Relaxed structures from a DFT study of Hf at the coincidence interface of Cu(111) with O-terminated α-quartz SiO2(0001)

They can include metastable forms and reference structures, such as a clean host or a free molecule. Learned potentials proposed many of the starting structures, and made any amorphous part.

A periodic cell (Cu86HfO36Si15), relaxed in r2SCAN with the first 21 atoms held:
138
Lattice="7.585 4.3792 0 -7.585 4.3792 0 0.9284 1.6236 25.1475" pbc="T T T"
Si -5.202 5.273 21.644
Si -0.145 5.273 21.644
Si 4.911 5.273 21.644
O -0.626 3.957 22.442
O 4.431 3.957 22.442
O 1.903 8.336 22.442
O -5.014 6.44 22.781
O 0.042 6.44 22.781
O 5.099 6.44 22.781
Cu -2.304 3.803 23.806
Cu 2.752 3.803 23.806
Cu 0.224 8.182 23.806
Cu 0.218 3.717 24.172
Cu -6.228 5.935 24.248
Cu -3.625 5.899 24.156
Cu -1.172 5.935 24.248
Cu 1.432 5.899 24.156
Cu 3.885 5.936 24.248
Cu 6.489 5.899 24.156
Cu -2.31 8.096 24.172
Cu 2.747 8.097 24.172
Cu -2.049 1.424 0.995
Cu 0.511 1.442 1.006
Cu -3.321 3.586 0.984
Cu 1.736 3.586 0.983
Cu -4.576 5.804 0.993
Cu -2.014 5.823 1.004
Cu 0.48 5.803 0.993
Cu 3.04 5.822 1.005
Cu -0.792 7.964 0.98
Cu -5.825 3.595 1.061
Cu -0.771 3.594 1.063
Cu 4.285 3.597 1.062
Cu -3.3 5.089 3.046
Cu 1.75 5.085 3.049
Cu 6.808 5.085 3.049
Cu -4.558 2.898 3.088
Cu -2.052 2.897 3.068
Cu 0.494 2.896 3.088
Cu 3.003 2.9 3.065
Cu -5.828 5.092 3.058
Cu -0.774 5.091 3.06
Cu 4.278 5.095 3.062
Cu -2.032 7.281 3.082
Cu 0.478 7.279 3.058
Cu -0.789 2.177 5.116
Cu 1.753 2.181 5.13
Cu -4.556 4.388 5.114
Cu -2.04 4.379 5.114
Cu 0.483 4.375 5.121
Cu 3.004 4.38 5.114
Cu 5.533 4.389 5.116
Cu -3.311 6.573 5.106
Cu -0.772 6.569 5.116
Cu 1.746 6.566 5.106
Cu 4.283 6.565 5.142
Cu 0.488 8.76 5.105
Cu -2.044 5.863 7.142
Cu -0.785 8.067 7.145
Cu 1.77 8.054 7.13
Cu 0.476 1.473 7.171
Cu -0.785 3.638 7.162
Cu -3.284 3.669 7.191
Cu 1.741 3.651 7.184
Cu 4.258 3.679 7.161
Cu 0.489 5.846 7.164
Cu -4.556 5.864 7.189
Cu 3.008 5.851 7.171
Cu 5.533 5.856 7.229
Cu 0.504 7.36 9.126
Cu 0.456 2.946 9.244
Cu -5.851 5.148 9.182
Cu -0.809 5.097 9.156
Cu 1.746 5.128 9.238
Cu -3.27 5.158 9.245
Cu 3.021 7.333 9.184
Cu -2.065 7.359 9.152
Cu -2.029 2.958 9.331
Cu 3.016 2.974 9.261
Cu 4.234 5.135 9.262
Cu 6.81 5.167 9.283
Cu -0.777 6.59 11.015
Cu -4.611 4.462 11.142
Cu 1.747 2.208 11.181
Cu 5.53 4.422 11.22
Cu 0.416 4.488 11.22
Cu 1.73 6.644 11.219
Cu 4.234 6.584 11.239
Cu -3.277 6.645 11.28
Cu 0.477 8.787 11.3
Cu 2.979 4.422 11.448
Cu -0.778 2.254 11.472
Cu -2.099 4.427 11.459
Cu 3.063 7.627 13.184
Cu 1.11 3.345 13.255
O -2.858 4.189 13.443
O 2.715 4.225 13.492
Hf -0.322 6.822 13.484
O -0.476 2.482 13.623
O -0.046 8.702 13.588
O -2.335 6.779 13.788
O 1.624 6.588 14.162
Si -2.567 5.345 14.504
Si 7.491 5.617 14.562
Si 2.47 5.283 14.677
O -0.915 5.317 15.051
O -6.185 5.805 15.195
O 3.88 5.802 15.261
O -3.613 5.254 15.726
O 6.436 5.26 15.733
O 1.524 4.653 15.855
Si -5.116 5.38 16.34
Si 0.058 5.081 16.388
Si 4.961 5.356 16.381
O 4.505 3.933 16.992
O 1.983 8.354 16.972
O -0.594 3.846 17.14
O 0.126 6.473 17.211
O -5.045 6.535 17.451
O 4.99 6.5 17.512
Si 0.993 7.607 18.022
Si 3.523 3.261 18.103
Si -1.618 3.195 18.212
O 2.574 4.391 18.739
O -0.003 8.696 18.685
O -2.543 4.372 18.782
O 1.891 6.894 19.148
O -3.126 6.93 19.203
O -0.682 2.466 19.289
Si 7.435 5.434 19.871
Si -2.664 5.545 19.892
Si 2.399 5.536 19.869
O -6.284 5.699 20.515
O -1.208 5.776 20.533
O 3.836 5.797 20.547
O 6.338 4.936 20.936
O 1.294 5.037 20.924
O -3.752 5.053 20.96

A periodic cell (Cu87HfO36Si15), relaxed in r2SCAN with the first 21 atoms held:
139
Lattice="7.585 4.3792 0 -7.585 4.3792 0 0.9284 1.6236 25.1475" pbc="T T T"
Si -5.202 5.273 21.644
Si -0.145 5.273 21.644
Si 4.911 5.273 21.644
O -0.626 3.957 22.442
O 4.431 3.957 22.442
O 1.903 8.336 22.442
O -5.014 6.44 22.781
O 0.042 6.44 22.781
O 5.099 6.44 22.781
Cu -2.304 3.803 23.806
Cu 2.752 3.803 23.806
Cu 0.224 8.182 23.806
Cu 0.218 3.717 24.172
Cu -6.228 5.935 24.248
Cu -3.625 5.899 24.156
Cu -1.172 5.935 24.248
Cu 1.432 5.899 24.156
Cu 3.885 5.936 24.248
Cu 6.489 5.899 24.156
Cu -2.31 8.096 24.172
Cu 2.747 8.097 24.172
Cu -2.05 1.408 0.98
Cu 0.511 1.429 0.995
Cu -3.324 3.567 0.967
Cu -0.774 3.581 1.048
Cu 1.735 3.57 0.969
Cu 4.286 3.579 1.048
Cu -4.58 5.789 0.981
Cu -2.019 5.807 0.996
Cu 0.478 5.788 0.983
Cu 3.038 5.807 0.997
Cu -0.794 7.946 0.97
Cu -5.83 3.58 1.051
Cu -2.059 2.869 3.034
Cu 3.002 2.872 3.037
Cu -5.839 5.065 3.039
Cu -3.314 5.056 3.023
Cu -0.781 5.066 3.036
Cu 1.751 5.06 3.03
Cu 4.283 5.062 3.034
Cu 6.808 5.055 3.024
Cu 0.474 7.246 3.045
Cu 0.492 2.875 3.055
Cu -2.034 7.245 3.063
Cu 3.018 7.248 3.064
Cu -0.79 2.147 5.058
Cu 1.745 2.154 5.082
Cu -4.59 4.338 5.086
Cu -2.06 4.337 5.066
Cu 3.018 4.343 5.077
Cu 5.548 4.332 5.082
Cu 0.478 4.351 5.078
Cu -3.322 6.522 5.074
Cu -0.777 6.518 5.104
Cu 1.741 6.523 5.092
Cu 4.274 6.518 5.088
Cu 0.481 8.709 5.083
Cu 0.472 1.421 7.087
Cu -3.338 3.605 7.109
Cu -0.797 3.622 7.084
Cu 1.751 3.644 7.103
Cu 4.288 3.607 7.112
Cu -4.598 5.804 7.125
Cu -2.059 5.792 7.111
Cu 3.01 5.805 7.14
Cu 5.547 5.789 7.113
Cu 0.49 5.809 7.178
Cu -0.763 7.97 7.15
Cu 1.733 7.974 7.153
Cu -2.067 2.893 9.096
Cu 0.476 2.912 9.063
Cu 3.01 2.917 9.123
Cu -5.901 5.057 9.147
Cu -3.349 5.082 9.139
Cu -0.8 5.071 9.149
Cu 4.269 5.071 9.141
Cu 1.766 5.116 9.247
Cu 6.822 5.05 9.154
Cu -2.041 7.232 9.156
Cu 2.983 7.274 9.216
Cu 0.502 7.268 9.335
Cu 1.712 2.167 11.045
Cu -0.777 2.156 11.051
Cu 0.488 4.344 11.144
Cu 5.512 4.349 11.101
Cu 4.311 6.511 11.117
Cu -2.137 4.347 11.158
Cu -4.654 4.447 11.175
Cu -0.813 6.448 11.222
Cu -3.332 6.556 11.212
Cu 3.021 4.333 11.269
Cu 1.792 6.57 11.488
Cu 0.414 8.734 11.473
Cu -0.83 3.55 12.952
Cu -1.883 7.525 13.145
Cu 3.748 7.702 13.129
Hf 2.324 2.357 13.522
O -0.281 8.614 13.472
O 2.137 6.781 13.576
O 2.577 4.226 13.672
O 0.321 2.419 14.073
O -2.319 3.932 14.099
O -3.347 6.45 14.162
Si 7.626 5.284 14.622
Si 2.509 5.58 14.567
Si -2.539 5.263 14.942
O -5.881 5.203 15.109
O 3.993 5.776 15.213
O -1.114 5.896 15.367
O 1.434 5.283 15.747
O 6.556 5.161 15.817
O -3.473 4.867 16.203
Si -0.016 5.371 16.44
Si 5.033 5.351 16.378
Si -5.015 5.145 16.536
O -0.526 3.945 17.009
O 4.496 3.962 17.012
O 2.488 2.2 17.284
O 1.956 8.268 17.277
O 5.109 6.531 17.466
O 0.024 6.458 17.619
Si -1.51 3.271 18.12
Si 3.469 3.267 18.062
Si 0.918 7.598 18.313
O 2.517 4.407 18.701
O -2.46 4.38 18.782
O -0.071 8.754 18.809
O -0.575 2.571 19.227
O -3.228 6.878 19.165
O 1.838 6.924 19.436
Si -2.661 5.54 19.887
Si 2.376 5.48 19.918
Si 7.447 5.559 19.911
O 3.843 5.719 20.523
O -6.251 5.769 20.52
O -1.22 5.822 20.555
O 1.292 4.925 20.965
O -3.752 5.031 20.951
O 6.373 5.067 20.99

A periodic cell (Cu86HfO36Si15), relaxed in r2SCAN with the first 21 atoms held:
138
Lattice="7.585 4.3792 0 -7.585 4.3792 0 0.9284 1.6236 25.1475" pbc="T T T"
Si -5.202 5.273 21.644
Si -0.145 5.273 21.644
Si 4.911 5.273 21.644
O -0.626 3.957 22.442
O 4.431 3.957 22.442
O 1.903 8.336 22.442
O -5.014 6.44 22.781
O 0.042 6.44 22.781
O 5.099 6.44 22.781
Cu -2.304 3.803 23.806
Cu 2.752 3.803 23.806
Cu 0.224 8.182 23.806
Cu 0.218 3.717 24.172
Cu -6.228 5.935 24.248
Cu -3.625 5.899 24.156
Cu -1.172 5.935 24.248
Cu 1.432 5.899 24.156
Cu 3.885 5.936 24.248
Cu 6.489 5.899 24.156
Cu -2.31 8.096 24.172
Cu 2.747 8.097 24.172
Cu -2.06 1.423 0.989
Cu 0.502 1.438 1.002
Cu -3.327 3.583 0.979
Cu 1.728 3.579 0.977
Cu -4.586 5.801 0.989
Cu -2.026 5.819 1.003
Cu 0.47 5.8 0.985
Cu 3.032 5.819 1.004
Cu -0.801 7.961 0.976
Cu -5.835 3.591 1.055
Cu -0.779 3.59 1.057
Cu 4.277 3.594 1.06
Cu -5.849 5.084 3.046
Cu -3.319 5.085 3.048
Cu -0.791 5.084 3.047
Cu 1.736 5.076 3.039
Cu 6.786 5.079 3.041
Cu 0.458 7.269 3.046
Cu -2.07 2.896 3.059
Cu 0.478 2.886 3.076
Cu 2.989 2.893 3.059
Cu 4.262 5.09 3.058
Cu -2.052 7.274 3.079
Cu 3.008 7.275 3.073
Cu -0.818 2.173 5.101
Cu 1.731 2.167 5.108
Cu -4.594 4.381 5.103
Cu -2.064 4.377 5.108
Cu 0.46 4.358 5.099
Cu 2.991 4.367 5.108
Cu 5.504 4.377 5.116
Cu -3.335 6.566 5.115
Cu -0.804 6.55 5.1
Cu 1.72 6.552 5.081
Cu 4.253 6.567 5.12
Cu 0.454 8.741 5.083
Cu 0.445 1.446 7.118
Cu 1.73 3.63 7.145
Cu 0.449 5.819 7.128
Cu 2.973 5.846 7.137
Cu -0.832 8.023 7.129
Cu 1.715 8.031 7.111
Cu -0.82 3.638 7.155
Cu -3.331 3.688 7.161
Cu 4.236 3.664 7.203
Cu -4.589 5.858 7.191
Cu -2.079 5.861 7.165
Cu 5.475 5.855 7.186
Cu 0.459 2.89 9.147
Cu 6.732 5.125 9.145
Cu 0.442 7.306 9.112
Cu 2.996 7.337 9.136
Cu -5.881 5.108 9.155
Cu -0.839 5.103 9.169
Cu 1.722 5.084 9.154
Cu -2.128 2.939 9.26
Cu 3.007 2.947 9.323
Cu -3.317 5.173 9.281
Cu 4.153 5.165 9.278
Cu -2.096 7.351 9.262
Cu 1.77 6.544 11.046
Cu 0.448 4.377 11.107
Cu -0.724 6.548 11.134
Cu 1.716 2.096 11.204
Cu -0.788 2.22 11.188
Cu -4.604 4.375 11.153
Cu 5.407 4.622 11.223
Cu 0.353 8.773 11.161
Cu -2.048 4.377 11.307
Cu 2.926 4.35 11.462
Cu -3.246 6.629 11.466
Cu 1.621 7.91 12.935
Cu 0.615 3.107 13.118
Cu -1.355 7.768 13.097
Hf 4.95 6.592 13.298
O -2.513 4.134 13.449
O 2.281 4.102 13.451
O -2.902 6.706 13.524
O 2.912 6.667 13.765
O 0.177 8.27 14.144
O -0.84 2.061 14.204
Si -2.541 5.446 14.438
Si 2.613 5.238 14.513
O 4.265 5.226 15.037
Si 7.572 5.243 14.963
O -1.053 5.597 15.088
O 1.426 1.493 15.341
O -3.621 5.125 15.611
O 1.536 5.218 15.714
O 6.645 4.877 16.236
Si 0.002 5.324 16.286
Si -5.033 5.31 16.37
Si 5.094 5.193 16.493
O -0.476 3.955 17.007
O 2.007 8.292 16.97
O 4.44 3.969 17.247
O 5.024 6.638 17.212
O 0.022 6.546 17.333
O -4.92 6.405 17.534
Si -1.545 3.266 18.023
Si 1.011 7.604 18.061
Si 3.473 3.195 18.274
O -2.49 4.398 18.686
O 2.431 4.266 18.842
O 0.091 8.695 18.793
O -0.689 2.442 19.108
O 1.942 6.845 19.132
O -3.155 6.919 19.375
Si -2.662 5.474 19.895
Si 2.387 5.498 19.892
Si 7.457 5.501 19.868
O -1.206 5.718 20.522
O 3.854 5.742 20.506
O -6.283 5.807 20.552
O -3.772 4.944 20.932
O 6.357 5.027 20.941
O 1.319 5.063 20.999

A periodic cell (Cu87O36Si15), relaxed in r2SCAN with the first 21 atoms held:
138
Lattice="7.585 4.3792 0 -7.585 4.3792 0 0.9284 1.6236 25.1475" pbc="T T T"
Si -5.202 5.273 21.644
Si -0.145 5.273 21.644
Si 4.911 5.273 21.644
O -0.626 3.957 22.442
O 4.431 3.957 22.442
O 1.903 8.336 22.442
O -5.014 6.44 22.781
O 0.042 6.44 22.781
O 5.099 6.44 22.781
Cu -2.304 3.803 23.806
Cu 2.752 3.803 23.806
Cu 0.224 8.182 23.806
Cu 0.218 3.717 24.172
Cu -6.228 5.935 24.248
Cu -3.625 5.899 24.156
Cu -1.172 5.935 24.248
Cu 1.432 5.899 24.156
Cu 3.885 5.936 24.248
Cu 6.489 5.899 24.156
Cu -2.31 8.096 24.172
Cu 2.747 8.097 24.172
Cu -2.067 1.409 1.01
Cu 0.491 1.423 1.024
Cu -3.333 3.569 0.991
Cu 1.721 3.568 0.988
Cu -4.594 5.787 1.008
Cu -2.038 5.804 1.026
Cu 0.462 5.787 1.004
Cu 3.018 5.803 1.025
Cu -0.807 7.948 0.988
Cu -5.843 3.579 1.074
Cu -0.789 3.579 1.076
Cu 4.268 3.582 1.076
Cu -2.084 2.87 3.099
Cu 0.46 2.865 3.107
Cu 2.971 2.87 3.09
Cu -5.863 5.059 3.087
Cu -3.338 5.058 3.083
Cu -0.81 5.062 3.086
Cu 1.715 5.053 3.075
Cu 4.245 5.066 3.094
Cu 6.774 5.055 3.079
Cu 0.444 7.247 3.083
Cu 2.993 7.248 3.111
Cu -2.068 7.252 3.108
Cu 1.697 6.52 5.139
Cu 0.438 8.709 5.146
Cu -0.835 2.139 5.159
Cu 1.702 2.135 5.159
Cu -4.614 4.337 5.164
Cu -2.092 4.34 5.159
Cu 0.429 4.328 5.152
Cu 2.957 4.338 5.153
Cu 5.486 4.347 5.163
Cu -3.362 6.534 5.154
Cu -0.829 6.527 5.152
Cu 4.233 6.527 5.182
Cu 0.414 1.407 7.21
Cu -0.862 3.596 7.227
Cu 1.676 3.593 7.213
Cu 4.196 3.635 7.23
Cu -4.628 5.805 7.235
Cu -2.117 5.816 7.209
Cu 0.409 5.789 7.197
Cu 2.945 5.805 7.217
Cu -0.858 8.002 7.209
Cu 1.694 7.982 7.203
Cu -3.357 3.621 7.256
Cu 5.464 5.811 7.279
Cu -5.916 5.057 9.248
Cu -0.899 5.057 9.248
Cu 1.668 5.051 9.234
Cu 0.39 7.269 9.208
Cu 0.37 2.859 9.26
Cu 2.952 2.894 9.317
Cu -3.371 5.103 9.335
Cu 6.726 5.097 9.319
Cu -2.156 7.287 9.266
Cu 2.967 7.27 9.284
Cu 4.151 5.114 9.362
Cu -2.138 2.859 9.451
Cu 1.642 2.117 11.225
Cu 0.369 4.356 11.207
Cu -0.859 6.544 11.208
Cu 1.619 6.523 11.183
Cu -4.692 4.374 11.282
Cu 5.439 4.398 11.272
Cu 0.385 8.704 11.312
Cu 2.887 4.34 11.379
Cu -2.115 4.369 11.377
Cu -3.389 6.568 11.475
Cu -0.85 2.149 11.566
Cu 4.12 6.568 11.622
O -2.418 4.08 13.197
Cu 1.013 3.27 13.318
O 2.607 4.122 13.331
Cu 1.699 7.714 13.308
Cu -1.496 7.625 13.359
O -3.013 6.622 13.468
O 3.118 6.642 13.516
O -0.483 2.264 13.623
O 0.095 8.485 13.697
Si -2.555 5.254 14.256
Si 2.783 5.322 14.398
Si 7.605 5.466 14.599
O -1.138 5.664 15.009
O -6.079 5.816 15.142
O 4.075 5.123 15.326
O 1.442 5.315 15.339
O -3.625 4.91 15.43
O 6.648 5.112 15.836
Si 0.019 5.438 16.122
Si -4.934 5.392 16.225
Si 5.177 5.31 16.471
O -0.374 4.115 16.981
O -4.628 6.701 17.108
O 0.146 6.713 17.106
O 2.097 8.529 17.085
O 5.165 6.768 17.158
O 4.898 4.138 17.529
Si -1.43 3.376 17.983
Si 1.052 7.707 18.011
Si 3.659 3.32 18.164
O 2.542 4.356 18.695
O -2.406 4.454 18.688
O 0.062 8.743 18.741
O -0.581 2.527 19.069
O 1.909 6.874 19.095
O -3.288 6.867 19.371
Si 2.382 5.513 19.824
Si 7.46 5.545 19.828
Si -2.679 5.484 19.91
O -6.283 5.79 20.549
O 3.804 5.748 20.55
O -1.257 5.782 20.594
O -3.772 4.91 20.948
O 1.266 5.037 20.887
O 6.337 5.085 20.89

A periodic cell (Cu86HfO36Si15), relaxed in r2SCAN with the first 21 atoms held:
138
Lattice="7.585 4.3792 0 -7.585 4.3792 0 0.9284 1.6236 25.1475" pbc="T T T"
Si -5.202 5.273 21.644
Si -0.145 5.273 21.644
Si 4.911 5.273 21.644
O -0.626 3.957 22.442
O 4.431 3.957 22.442
O 1.903 8.336 22.442
O -5.014 6.44 22.781
O 0.042 6.44 22.781
O 5.099 6.44 22.781
Cu -2.304 3.803 23.806
Cu 2.752 3.803 23.806
Cu 0.224 8.182 23.806
Cu 0.218 3.717 24.172
Cu -6.228 5.935 24.248
Cu -3.625 5.899 24.156
Cu -1.172 5.935 24.248
Cu 1.432 5.899 24.156
Cu 3.885 5.936 24.248
Cu 6.489 5.899 24.156
Cu -2.31 8.096 24.172
Cu 2.747 8.097 24.172
Cu -2.07 1.415 0.992
Cu 0.491 1.43 1.011
Cu -3.338 3.576 0.98
Cu 1.719 3.573 0.978
Cu -4.598 5.794 0.994
Cu -2.039 5.809 1.013
Cu 0.459 5.792 0.99
Cu 3.019 5.813 1.01
Cu -0.812 7.953 0.976
Cu -5.846 3.586 1.062
Cu -0.789 3.584 1.061
Cu 4.267 3.586 1.065
Cu 1.716 5.067 3.045
Cu 6.768 5.064 3.045
Cu -2.089 2.883 3.062
Cu 0.461 2.877 3.082
Cu 2.969 2.881 3.069
Cu -5.87 5.073 3.063
Cu -3.345 5.069 3.057
Cu -0.813 5.07 3.06
Cu 4.242 5.079 3.061
Cu -2.074 7.258 3.088
Cu 0.435 7.257 3.055
Cu 2.986 7.265 3.087
Cu -0.839 2.156 5.101
Cu 1.702 2.153 5.13
Cu 0.437 4.35 5.11
Cu -4.631 4.365 5.133
Cu -2.1 4.357 5.119
Cu 2.96 4.357 5.115
Cu 5.476 4.355 5.112
Cu -3.372 6.54 5.13
Cu -0.837 6.53 5.121
Cu 1.687 6.542 5.099
Cu 4.224 6.553 5.128
Cu 0.422 8.724 5.103
Cu 0.413 1.425 7.148
Cu -0.844 3.624 7.141
Cu -0.876 7.998 7.147
Cu 1.699 3.621 7.163
Cu 4.197 3.635 7.187
Cu -3.382 3.666 7.183
Cu -4.645 5.832 7.243
Cu -2.133 5.828 7.192
Cu 0.416 5.811 7.159
Cu 2.938 5.834 7.15
Cu 5.459 5.821 7.167
Cu 1.667 8.015 7.155
Cu -2.143 2.923 9.179
Cu 0.428 2.884 9.163
Cu -0.89 5.082 9.176
Cu 1.681 5.086 9.191
Cu 4.15 5.119 9.233
Cu 6.705 5.089 9.175
Cu 0.378 7.289 9.16
Cu 2.919 7.329 9.182
Cu 2.955 2.933 9.326
Cu -5.929 5.076 9.251
Cu -2.168 7.303 9.265
Cu -3.436 5.131 9.367
Cu 0.372 4.369 11.141
Cu 1.653 6.596 11.138
Cu 1.712 2.099 11.237
Cu -0.823 2.192 11.154
Cu -2.118 4.351 11.246
Cu 5.419 4.493 11.242
Cu -0.847 6.519 11.158
Cu 4.106 6.656 11.208
Cu 0.343 8.729 11.218
Cu 2.894 4.405 11.382
Cu -3.34 6.596 11.509
Hf 2.551 8.368 13.033
Cu -2.078 2.678 13.101
Cu -1.177 7.752 13.227
Cu 0.996 3.406 13.267
O 2.589 4.366 13.35
O 0.45 8.763 13.46
O -2.709 6.808 13.665
O -3.172 4.273 13.809
O -0.402 2.504 14.154
O 2.228 6.883 14.167
Si 2.675 5.385 14.585
Si -2.501 5.537 14.63
Si 7.754 5.475 14.659
O -0.926 5.433 15.045
O 4.214 5.503 15.098
O -5.841 5.608 15.139
O 1.617 4.901 15.727
O 6.712 4.869 15.746
O -3.361 5.49 16.013
Si 5.228 5.246 16.337
Si 0.137 5.284 16.283
Si -4.903 5.453 16.482
O 0.246 6.669 17.115
O 4.657 3.993 17.16
O -0.376 4.079 17.206
O 5.314 6.598 17.209
O 2.209 8.467 17.18
O 2.498 2.349 17.431
Si -1.463 3.301 18.108
Si 1.064 7.707 18.055
Si 3.556 3.343 18.158
O -2.515 4.353 18.731
O 0.028 8.79 18.66
O 2.619 4.495 18.75
O -3.185 6.893 19.246
O 1.834 6.948 19.244
O -0.645 2.53 19.254
Si -2.67 5.496 19.877
Si 7.442 5.501 19.859
Si 2.389 5.588 19.911
O -6.288 5.738 20.538
O -1.22 5.749 20.53
O 3.824 5.843 20.587
O -3.764 4.997 20.942
O 1.3 5.024 20.948
O 6.327 4.979 20.898

A periodic cell (Cu86HfO36Si15), relaxed in r2SCAN with the first 21 atoms held:
138
Lattice="7.585 4.3792 0 -7.585 4.3792 0 0.9284 1.6236 25.1475" pbc="T T T"
Si -5.202 5.273 21.644
Si -0.145 5.273 21.644
Si 4.911 5.273 21.644
O -0.626 3.957 22.442
O 4.431 3.957 22.442
O 1.903 8.336 22.442
O -5.014 6.44 22.781
O 0.042 6.44 22.781
O 5.099 6.44 22.781
Cu -2.304 3.803 23.806
Cu 2.752 3.803 23.806
Cu 0.224 8.182 23.806
Cu 0.218 3.717 24.172
Cu -6.228 5.935 24.248
Cu -3.625 5.899 24.156
Cu -1.172 5.935 24.248
Cu 1.432 5.899 24.156
Cu 3.885 5.936 24.248
Cu 6.489 5.899 24.156
Cu -2.31 8.096 24.172
Cu 2.747 8.097 24.172
Cu -2.045 1.403 1.007
Cu 0.508 1.422 1.017
Cu -3.322 3.566 0.984
Cu 1.738 3.558 0.983
Cu -4.572 5.783 1.006
Cu -2.018 5.8 1.021
Cu 0.482 5.782 1.006
Cu 3.041 5.802 1.019
Cu -0.787 7.945 0.985
Cu -5.826 3.574 1.07
Cu -0.769 3.577 1.073
Cu 4.286 3.577 1.072
Cu -2.058 2.868 3.073
Cu 0.499 2.861 3.103
Cu 3.013 2.861 3.084
Cu -3.298 5.05 3.072
Cu 1.757 5.036 3.058
Cu -5.827 5.056 3.071
Cu -0.77 5.055 3.089
Cu 4.287 5.056 3.089
Cu 6.812 5.051 3.07
Cu -2.017 7.248 3.094
Cu 0.483 7.238 3.082
Cu 3.028 7.241 3.103
Cu -0.804 2.149 5.113
Cu 1.761 2.135 5.145
Cu -4.564 4.331 5.138
Cu -3.279 6.53 5.119
Cu 1.75 6.483 5.113
Cu 0.49 8.705 5.125
Cu -2.045 4.331 5.153
Cu 0.493 4.317 5.16
Cu 3.019 4.318 5.151
Cu 5.556 4.336 5.163
Cu -0.762 6.518 5.169
Cu 4.278 6.521 5.168
Cu 0.444 1.435 7.138
Cu 1.756 7.921 7.138
Cu -0.792 3.604 7.209
Cu 4.299 3.605 7.212
Cu -4.509 5.817 7.169
Cu -2.02 5.795 7.212
Cu 0.5 5.762 7.235
Cu 3.017 5.765 7.206
Cu 5.532 5.805 7.236
Cu -0.744 7.992 7.248
Cu -3.315 3.617 7.255
Cu 1.766 3.573 7.252
Cu -2.024 2.89 9.343
Cu 0.442 2.92 9.284
Hf -5.849 5.044 9.292
Cu -0.791 5.046 9.28
Cu 4.262 5.05 9.279
Cu 1.78 5.059 9.334
Cu 6.742 5.09 9.328
Cu -2.042 7.245 9.264
Cu 0.479 7.171 9.333
Cu 3.041 7.18 9.281
Cu 3.074 2.931 9.372
Cu -3.219 5.077 9.37
Cu 5.515 4.335 11.257
Cu 0.47 4.365 11.265
Cu -0.791 6.491 11.264
Cu 4.302 6.485 11.268
Cu 1.769 2.15 11.379
Cu -4.539 4.342 11.376
Cu -0.745 2.132 11.472
Cu -2.018 4.31 11.482
Cu 3.011 4.346 11.475
Cu -3.303 6.531 11.491
Cu 1.764 6.558 11.465
Cu 0.471 8.685 11.549
Cu 0.982 3.26 13.396
Cu -1.501 7.605 13.351
Cu 3.663 7.559 13.399
O -0.537 2.268 13.522
O 2.571 4.13 13.458
O -2.398 4.154 13.476
O -3.064 6.685 13.525
O 2.068 6.685 13.5
O 0.073 8.476 13.53
Si -2.666 5.418 14.448
Si 2.389 5.405 14.434
Si 7.443 5.393 14.465
O 1.24 1.406 15.229
O 3.772 5.748 15.221
O -1.306 5.807 15.248
O -3.828 5.03 15.509
O 1.218 5.07 15.503
O 6.3 5.058 15.561
Si -5.216 5.308 16.287
Si -0.168 5.323 16.292
Si 4.895 5.311 16.305
O -0.621 3.926 16.956
O 4.445 3.925 16.987
O 1.909 8.301 16.965
O -5.024 6.482 17.371
O 0.025 6.483 17.389
O 5.055 6.504 17.375
Si -1.57 3.225 18.071
Si 3.488 3.218 18.085
Si 0.966 7.6 18.081
O 2.531 4.341 18.734
O -2.511 4.353 18.732
O 0.016 8.722 18.738
O -0.621 2.504 19.156
O -3.156 6.889 19.183
O 1.916 6.889 19.169
Si -2.667 5.506 19.863
Si 2.39 5.504 19.857
Si 7.448 5.508 19.856
O -6.286 5.761 20.541
O -1.23 5.76 20.544
O 3.828 5.753 20.538
O -3.768 5.018 20.93
O 1.288 5.026 20.928
O 6.346 5.03 20.928
